Calculated properties

HSE06 run on triclinic InGa₆P₇ (P1), neutral In self-interstitial (Inᵢ), 28-atom supercell finished: calculated largest gap near EF = 0.634 eV, calculated energy gap between occupied and unoccupied states = 0.000 eV
r2SCAN+rVV10 run on monoclinic Sn₂TiTe₅Se (Cm) (remark: doubtful: it includes the strain energy of another functional's geometry) finished: ΔEf = -0.37 eV atom⁻¹
LDA run on trigonal MoMnGaC (11-20) surface (P-3m1), film thickness 7.4 Å finished: net spin moment = 0.60 μB per atom
MS-PBEl run on MgPd6Ga8 (R-3) (remark: doubtful: it includes the strain energy of another functional's geometry) finished: ΔEf = -0.62 eV atom⁻¹
r2SCAN+rVV10 run on Al2S3 (Cmc21) finished: mh* (harmonic average over directions) = 1.023 mₑ
r2SCAN run on monoclinic Hf₆ZrC₃N₄ (C2/m), neutral N vacancy (V_{N}) (next to 3 Hf and 3 Zr), 42-atom supercell finished: density of states within about 0.4 eV of the Fermi energy = 0.217 states/eV per atom
PBEsol run on trigonal Nb₂W₃Mo₄ (P-3m1) finished: wavenumber of the lowest-lying optical phonon at the Brillouin zone centre (negative if imaginary) = 117.9 cm⁻¹
HSE06 run on rhombohedral Sr₂NH (11-20) surface (R-3m), film thickness 13.2 Å finished: calculated Eg^dir = 1.626 eV
HSE06 run on orthorhombic Sc₃Se (001) surface (Cmcm), film thickness 4.2 Å finished: density of states within about 0.2 eV of the Fermi energy = 0.921 states/eV per atom
PBEsol run on NaAlPo2 (I4/mcm), (101) surface, 10.7 Å film finished: nearest-neighbor distance averaged over all atoms = 2.841 Å, film thickness measured between the outermost atomic centers = 9.237 Å, shortest interatomic contact = 2.570 Å
r2SCAN run on tetragonal MgLa₂Ir₃Ge₄ (P-4m2), substitutional In on the Mg site (In_{Mg}), 1 in every 4 substituted finished: energy of substitution = 0.43 eV
r2SCAN run on hexagonal Sc₃PtGa₂Al₃ (P-62m), neutral Sc antisite on the Ga site (Sc_{Ga}), 27-atom supercell finished: average outward relaxation of the first-neighbor shell around the defect = 0.091 Å, largest displacement of a host atom = 0.120 Å